DFT results

| Compound | Space group | Case | Theory | Work function Φ [eV] | lab value |
|---|---|---|---|---|---|
| (001)-oriented CN2Ti3 surface | I4/mmm | d_slab = 12.7 Å | r2SCAN+rVV10 | 2.97 | - |
| PtAuSn8 | - | (010) film, about 12 Å thick (on the ordered crystal's own axes), with Pb for the outermost Sn | DFT (PBE) | 3.56 | - |
| (001)-oriented cubic vanadium monocarbide surface | - | d_slab = 12.3 Å | DFT (PBEsol) | 4.32 | VC (Fm-3m): work function = 3.85 eV (298 K) |
| (111)-oriented face-centered cubic ruthenium metal surface | - | d_slab = 10.9 Å | revPBE | 4.80 | Ru (hexagonal close packed, P63/mmc): work function = 4.71 eV |